Formula & Symmetry & Case & Theory & Remark & Result \\
\hline
In₂Ga₂P₃As & R3m & - & GGA-PBE & - & theoretical HOMO-LUMO gap 0.183 eV \\
MgHgI4 & P21/m & sheet, 2 layers & LDA & doubtful & directionally averaged hole effective mass (harmonic mean) 0.980 m₀ \\